| compound | space group | case | functional | calculated band gap [eV] |
|---|---|---|---|---|
| manganese ditelluride | P-3m1 | at the lattice parameters of VTe₂ | HSE06 hybrid DFT | 0.00 |